Simulation summary

We ran RPBE//rev-vdW-DF2 on the CF3C(O)O adsorbate on Ir(111) (remark: the same calculation in rev-vdW-DF2 missed its lab check) and found that its formation energy (against H2O(g), CH4(g), HF(g) and H2(g)) is 5.25 eV.

When the gas-phase ion-pair formation e⁻ + GaH(OH)2 → GaH(OH)⁺ + OH⁻ + e⁻ is calculated with PBE0-D3(BJ)//ωB97X-D3(BJ) (remark: not checked against measurements), the thermochemical threshold energy at 0 K is 10.03 eV.

We ran r2SCAN-D4//ωB97X-D3(BJ) on the appearance of F⁺ from gaseous TiFCl3 under electron impact (co-products: TiCl3 + 2 e⁻) (remark: not checked against measurements) and found that its thermochemical threshold energy at 0 K is 23.29 eV.

When the band of the twist of SiH2 bonded to two Si (mixed with the wag of SiH2 bonded to two Si; one mode per cell) at the reacting site after the step Si2H6(g) → Si2H5* + H* (at the two atoms of one dimer (bare Si and bare Si)) on clean Si(001)-(2×1) surface (in-plane cell area of 2.4 nm²) is calculated with r2SCAN+rVV10 (remark: not checked against measurements; this method's intensities are noisy on Si and Ge, and weak ones by twofold or more; the product may have lower forms), the infrared intensity (per cell, field normal to the surface) is 0.2 km/mol.

We ran r2SCAN on r2SCAN+rVV10 geometries on one Ne atom in OSG network (SiCOH) of composition Si32C16O48H32 whose bridging units are 25% CH2 (site of lowest insertion energy in one supercell, nearest atom of the unperturbed glass 2.73 Å from its center, tightest contact Ne–H 2.74 Å) (remark: not checked against measurements; the glass is a bond-switching model) and found that its solution energy (from the free gas, negative if bound) is -0.05 eV.

When the aqueous equilibrium [Ba(HO2)(H2O)8]⁺ ⇌ [Ba(HO2)(OH)(H2O)6] + H2O + H⁺ (ligand, in any protonation state: peroxide) is calculated with ωB97M-V/C-PCM//B3LYP-D4 with no outer waters and a literature proton hydration energy (remark: the same calculation in ωB97M-V/SMD missed its lab check), the pKa at 25 °C is 16.2.

When an O atom (bonded to 4 In; 3.68 Å from the defect) at interstitial H (charge +1; as a hydroxyl; nearest metals In at 2.5 Å, In at 2.5 Å, In at 2.6 Å, In at 2.7 Å and In at 2.8 Å) in a-In2O3 is calculated with LAK on r2SCAN geometries (remark: such values missed their lab check; a learned potential made the glass), the quadrupole coupling C_Q of ¹⁷O is -2.06 MHz.

We ran HSE06 ΔSCF on r2SCAN+rVV10 geometries on an O atom (bonded to H and C, and to Hf of the surface) of intact adsorbed iPrOH on a-HfO2 with OH coverage of 6.7 nm⁻² (adsorbate coverage of 0.84 per nm²) (remark: its lab check passed, but had no case like this; one small patch, and a learned potential made the glass) and found that its core-level O 1s binding energy (from the vacuum level of the adsorbate-free surface, calibrated to one measured line) is 537.84 eV and its core-level O 1s binding-energy shift (relative to the substrate's own line) is 3.49 eV.

When Ti at the Σ13(431)[-111] symmetric tilt GB in bcc Mo (solute coverage 0.99 atoms/nm²) is calculated with DFT (PBEsol) (remark: the same calculation in r2SCAN missed its lab check; the solute's site lies off the boundary plane), the segregation energy from its most stable site in bulk Mo (negative if bound) (most stable site) is -0.01 eV.

We ran r2SCAN+rVV10 on a Ru atom (bonded to 10 C) of intact adsorbed (benzene)(1,3-cyclohexadiene)ruthenium on 0.25 ML O(hcp)/Ru(0001)-(2×2) (adsorbate coverage of 0.99 per nm²) and found that its shortest bond length Ru-C is 2.11 Å, its longest bond length Ru-C is 2.25 Å and its height above the adsorbate-free surface's top heavy atom is 3.1 Å.

When interstitial F in non-crystalline InGaZnO4 (site of a twofold-coordinated fluoride anion at charge -1, F–In distances of 2.10 and 2.23 Å, Fermi energy at the conduction band edge, with respect to ½F2) is calculated with r2SCAN meta-GGA (remark: a learned potential made the glass; not checked against measurements; one site in one model), the formation energy (charge -1) is -3.23 eV.

When SiI4/t-MoSi2(112) (Si-terminated) is calculated with rev-vdW-DF2 (remark: this method missed its lab check on binding energies; an adsorbate has partly split; some starts fell apart, so it may be short-lived), the harmonic free energy of adsorption at 10 Pa (200 °C) is -0.83 eV, the harmonic free energy of adsorption at 10 Pa (300 °C) is -0.58 eV and the harmonic free energy of adsorption at 10 Pa (400 °C) is -0.34 eV.